When a single Sb adatom on Pt(100) is calculated with DFT-PBEsol (remark: the same calculation in r2SCAN+rVV10 missed its lab check on barriers), the hopping barrier along the easiest diffusion direction is 1.219 eV.